* amorphous SiO2 with 4.1 OH per nm², band of the O-H stretch of hydrogen-bonded OH bonded to Si (the higher in wavenumber of 2 such; one mode per cell) at the reacting site before the step O-H* + SiMe3(NEt2) → O-SiMe2(NEt2)* + CH4, 1.5 nm² cell: PBEsol (remark: not checked against measurements; one small patch, and a learned potential made the glass; rough, from few k-points) I_IR per cell (in-plane, x + y) 650 km/mol